Computed values

RPBE at r²SCAN's lattice run on 4H-SiC, boron-on-silicon substitution neighboring a magnesium-on-silicon substitution (B_Si–Mg_Si), 4H polytype, charge 0, C1 symmetry, local vibrational mode: the highest of 3, mostly of atoms other than the defect's B, in a phonon gap (remark: its lab check passed, but had no case like this; the ground state's spin is unsure) finished: harmonic wavenumber = 708 cm-1
r2SCAN run on amorphous In-Zn-O with In:Zn = 1:2, O atom (bonded to 2 In and 2 Zn; 3.39 Å from the defect) at an O vacancy (charge 0; the missing O was bonded to 2 In and 2 Zn; nearest metals Zn at 1.7 Å, In at 2.1 Å, In at 2.1 Å, Zn at 2.7 Å and Zn at 3.3 Å) (remark: not checked against measurements; a learned potential made the glass; it may ionize in a larger cell; with the core hole its sign may differ) finished: initial-state O 1s binding-energy shift (relative to its element's mean in the defect-free film) = 0.15 eV, initial-state O 1s binding-energy shift (relative to the same atom without the defect) = 0.00 eV
PBE0-D3(BJ)//ωB97X-D3(BJ) run on Sn(CH3)4···O pre-reaction complex for gas-phase abstraction leading to Sn(CH2)(CH3)3 + OH, triplet electronic state (remark: not checked against measurements) finished: enthalpy at 298 K relative to the separated reactants = -3.0 kJ/mol
r2SCAN run on amorphous mixed oxide of indium, gallium and zinc in the atomic proportions 1:2:1, In atom (with a share of the trapped electrons; neighbours O at 2.18, 2.20, 2.30 and 2.38 Å; nearest metal Ga at 2.70 Å; 1.98 Å from the defect) at an O vacancy (charge 0; the missing O was bonded to 1 In and 3 Ga; nearest metals Ga at 1.4 Å, In at 2.0 Å, Ga at 2.3 Å, Ga at 2.6 Å and Ga at 3.5 Å) (remark: a learned potential made the glass) finished: gain of s electrons in the atom's sphere (relative to the same atom without the defect) = 0.14
r2SCAN run on Ge, niobium at a substitutional site (Nb_Ge), uncharged, 1 unpaired e⁻, niobium relaxed to a quasi-interstitial position beside the vacated site (remark: rough, as its electronic state depends on the k-points) finished: distance from Nb to Ge (the 8th nearest Ge among the neighbors of Nb and of its starting site) = 3.06 Å, stretching force constant between Nb and Ge (the 8th nearest Ge among the neighbors of Nb and of its starting site) = 1.6 eV/Å², distance from Nb to Ge (the 9th nearest Ge among the neighbors of Nb and of its starting site) = 3.07 Å, stretching force constant between Nb and Ge (the 9th nearest Ge among the neighbors of Nb and of its starting site) = 1.4 eV/Å², distance from Nb to Ge (the 10th nearest Ge among the neighbors of Nb and of its starting site) = 4.43 Å, stretching force constant between Nb and Ge (the 10th nearest Ge among the neighbors of Nb and of its starting site) = 0.3 eV/Å²
rev-vdW-DF2 run on Al(CH2CHCH2)(CH3)2(ads) → Al(CH3)2(ads) + CH2CHCH2(ads) on Ni2Al3(10-11) with Al termination finished: Al-C distance in the transition state (breaking bond) = 2.98 Å, magnitude of the transition state's imaginary frequency (rigid slab) = 51 cm-1, net Bader charge on the adsorbate in the transition state = -1.72 e, zero-point correction to the forward barrier = -0.03 eV
DD-PBE0 on HSE06 geometries run on GaN, lithium-on-gallium substitution neighboring a manganese-on-gallium substitution (Li_Ga–Mn_Ga), charge +1, spin 1/2, about Cs symmetry, nucleus: Mn with 4 N at 1.72 to 1.83 Å, part of the defect and with the most spin (remark: not checked against measurements; the ground state is unsure; may not be the lowest state of this charge; may be spin-contaminated) finished: quadrupole coupling eQVzz/h of ⁵⁵Mn = 13.9 MHz
transition-state theory on ωB97M-V//r²SCAN+rVV10 run on otherwise H-passivated Si(001)-2×1 surface, reaction SiH2Br2(g) → SiH2Br* + Br* (dissociative adsorption) at neighbouring atoms of two dimers in one row (bare Si and bare Si), slab model with a 2.36 nm² lateral cell (remark: r2SCAN+rVV10 missed its lab check on barriers; a barrierless path may exist) finished: log10 of the rate of crossing the barrier in s⁻¹ (from the gas at 1 Torr, per free site, 800 °C) = 4.0, log10 of the rate of crossing the barrier in s⁻¹ (from the gas at 1 Torr, per free site, 1000 °C) = 3.6
PBE0-D3(BJ)/SMD//B3LYP-D4 run on H3PO4 attack on a GaF2(H2O)-OGa(OH)2(H2O) cluster representing Ga2O3 with Ga–O bond rupture in aqueous medium, 1 M etchant, 3 more waters treated explicitly, bond from the metal to the incoming group forms first (remark: this method missed its lab check; the metal has fewer neighbors than in many solids, so may react far more easily than its film; the metal may hold too few waters; ωB97M-V's barriers on metals are below measured ones; forms with a further bridge, which can be much lower, were left out) finished: Gibbs energy barrier at 25 °C (largest rise from the reactants or any minimum reached first) = 32.4 kJ/mol, log10 of the Eyring rate per bond in s⁻¹ (25 °C, 1 mol/L of etchant) = 7.1
r2SCAN run on Ti_In near the a-HfO2/a-In3GaZn2O8 interface, 0.9 Å into the amorphous In3GaZn2O8 from interface 2, at a site bonded to 6 O, Fermi level at the VBM of amorphous In3GaZn2O8, against hcp Ti and tetragonal In (remark: one site in one model; not checked against measurements) finished: formation energy (charge +1) = -5.41 eV
RPBE on r²SCAN geometries run on Ti3SiC2 (space group P6_3/mmc), vacancy-mediated migration of iron, replacing silicon, with a silicon-site vacancy as its partner (remark: not checked against measurements; a lower path may be missing; activation energies built on it missed their lab check) finished: migration barrier (within the (001) plane) = 0.81 eV, top of the highest hop in which the guest moves (above the lowest guest-vacancy pair) = 0.59 eV
r²SCAN on r²SCAN+rVV10 geometries run on non-crystalline Zr2Al2O7, one H2 molecule, lowest-energy site in one cell, centered 2.26 Å from the nearest atom of the pristine glass, shortest contact H–O 2.01 Å (remark: not checked against measurements; a learned potential made the glass; for the intact gas, which may also react with the glass) finished: solution energy (from the free gas, negative if bound) = 0.25 eV